| formula | system | functional | remark | isotropic hyperfine coupling constant of ⁶⁷Zn [MHz] | ⁶⁷Zn anisotropic hyperfine constant b (A∥ = a + 2b) [MHz] |
|---|---|---|---|---|---|
| zincite (ZnO) | Mo substitutional on Zn (MoZn), charge +2, spin 1, about C3v symmetry, nucleus: Zn with 4 O at 1.93 to 2.05 Å, 3.36 Å from the atom with the most spin, mean of 6 alike | PBEsol on HSE06 geometries | the isotropic part lacks core polarization | 3.04 | 0.17 |